First-principles data

| formula | case | theory | remark | length of the new Ge-O bond in the product [Å] | length of the new Ge-H bond in the product [Å] |
|---|---|---|---|---|---|
| Cl-covered Ge(111) with one adatom bound to each topmost Ge | etch step (*Ge)3GeCl + H2O(g) → (*Ge)2GeCl(OH) + *GeH (H2O breaking the Ge-Ge back bond), in-plane cell area of 1.25 nm² | r2SCAN+rVV10 | - | 1.79 | 1.55 |
| Si₀.₅Ge₀.₅(100) (2×1) reconstruction with one H on each atom of the dimers | etch step (*Ge)2(*SiH)GeH + H2O(g) → (*Ge)(*SiH)GeH(OH) + *GeH (H2O breaking the Ge-Ge back bond), cell area 1.22 nm² | r2SCAN+rVV10 | one random arrangement of the alloy | 1.81 | 1.53 |